Computed values

MoZr₄ (space group I4/m, tetragonal) by HSEsol -> density of states within about 0.2 eV of the Fermi level 0.953 states/eV per atom
Al₂Ti (space group Cmmm, orthorhombic) by DFT (LDA) -> density of states within about 0.2 eV of the Fermi level 0.425 states/eV per atom
Sn₂Co₂LaB (space group P4/mmm, tetragonal) by AM05 -> density of states within about 0.2 eV of the Fermi level 0.846 states/eV per atom, spin polarisation near the Fermi level -14.31 %, largest spin moment on one atom 0.787 μB
AlNiRuTa (space group F4̄3m, cubic) by r²SCAN+rVV10 (remark: doubtful: the average over energy may be far from the value at the Fermi level itself, and can even change the other way) -> density of states within about 0.2 eV of the Fermi level 0.761 states/eV per atom
RuNbSi (space group P6̄m2, hexagonal), +3% biaxial strain in the (10-10) plane by rev-vdW-DF2 -> density of states within about 0.2 eV of the Fermi level 0.596 states/eV per atom, mean Fermi velocity 4.762 10⁵ m/s, energy relative to the unstrained cell 28.24 meV/atom, mean in-plane stress, positive in tension 9.282 GPa
HfTaNbC3 (space group P3m1), +2.4% biaxial strain in the (11-20) plane, other dimensions held by EV93 -> density of states within about 0.2 eV of the Fermi level 0.293 states/eV per atom
2H-niobium diselenide (space group P6₃/mmc, hexagonal), +4.5% biaxial strain in the (0001) plane by GFN1-xTB (tight binding) -> density of states within about 0.2 eV of the Fermi level 1.681 states/eV per atom, mean in-plane stress, positive in tension 4.106 GPa
Al₂Ga₂N₃Sb (space group C2, monoclinic) by optB88-vdW -> density of states within about 0.2 eV of the Fermi level 0.050 states/eV per atom
Mn₃Nb₂Ti (space group P4/mmm, tetragonal) by DFT (PBEsol) -> density of states within about 0.2 eV of the Fermi level 0.724 states/eV per atom, spin polarisation near the Fermi level -11.48 %, largest spin moment on one atom 0.148 μB
Rh₂Zr (space group Fd3̄m, cubic) by vdW-DF-cx -> density of states within about 0.2 eV of the Fermi level 1.044 states/eV per atom
ditantalum silicide (space group I4/mcm, tetragonal), -1.2% uniaxial strain along [100] by hybrid DFT (HSE06) -> density of states within about 0.2 eV of the Fermi level 0.378 states/eV per atom, energy relative to the unstrained cell 1.925 meV/atom, uniaxial stress, positive in tension -2.965 GPa
Au₄PdSc (space group C2/m, monoclinic) by DFT (LDA) -> density of states within about 0.2 eV of the Fermi level 0.431 states/eV per atom
Ga₃Ni₂Co (space group P4/mmm, tetragonal) by OFR2 -> density of states within about 0.2 eV of the Fermi level 0.517 states/eV per atom
Y2SbTe (space group R-3m) by r²SCAN-L -> density of states within about 0.2 eV of the Fermi level 0.417 states/eV per atom, mean Fermi velocity 6.343 10⁵ m/s
LaZr3 (space group P4/mmm) by DFT (r2SCAN) -> density of states within about 0.2 eV of the Fermi level 1.345 states/eV per atom, mean Fermi velocity 3.391 10⁵ m/s, Drude plasma energy (mean over directions) 4.599 eV, Drude plasma energy (along c) 4.035 eV, resistivity times mean free path, ρλ (mean over directions) 9.928 10⁻¹⁶ Ω m², resistivity times mean free path, ρλ (in the basal plane) 8.526 10⁻¹⁶ Ω m²
AlGaPd₂Cd₄ (space group P6̄m2, hexagonal) by AM05 -> density of states within about 0.2 eV of the Fermi level 0.224 states/eV per atom
TiPtPd2 (space group P4/mmm) by DFT (r2SCAN) -> density of states within about 0.2 eV of the Fermi level 0.357 states/eV per atom, mean Fermi velocity 2.650 10⁵ m/s, Drude plasma energy (mean over directions) 2.678 eV, Drude plasma energy (in the basal plane) 2.741 eV, Drude plasma energy (along c) 2.546 eV, resistivity times mean free path, ρλ (mean over directions) 36.11 10⁻¹⁶ Ω m²
CuAu₃Hf₂ (space group P4mm, tetragonal) by DFT (LDA) -> density of states within about 0.2 eV of the Fermi level 0.490 states/eV per atom
NbTiSr₂O₆ (space group I4/m, tetragonal), on the lattice of Sr2AlNbO6 by DFT (LDA) -> density of states within about 0.2 eV of the Fermi level 0.193 states/eV per atom
AlCo₂Si (space group Fm3̄m, cubic) by HISS -> density of states within about 0.2 eV of the Fermi level 0.183 states/eV per atom, spin polarisation near the Fermi level 20.40 %, shear modulus (Hill average) 118.8 GPa, Young's modulus (Hill average) 300.4 GPa, elastic constant C11 352.4 GPa, elastic constant C12 142.4 GPa
Ti6AgAl (space group P-6m2) by DFT (PBEsol) (remark: doubtful: the average over energy may be far from the value at the Fermi level itself, and can even change the other way) -> density of states within about 0.2 eV of the Fermi level 1.430 states/eV per atom
CoCrNb (space group Imma, orthorhombic), at 12 GPa by DFT (PBEsol) -> density of states within about 0.2 eV of the Fermi level 1.292 states/eV per atom
Ga₂PN (space group P4/mmm, tetragonal), -1.2% biaxial strain in the (001) plane by DFT (PBEsol) -> density of states within about 0.2 eV of the Fermi level 0.400 states/eV per atom, mean Fermi velocity 5.581 10⁵ m/s, energy relative to the unstrained cell 3.506 meV/atom, mean in-plane stress, positive in tension -3.758 GPa
Mg2Pt6C (space group Fm-3m), on the lattice of Mg2Rh6C by DFT (PBEsol) -> density of states within about 0.2 eV of the Fermi level 0.134 states/eV per atom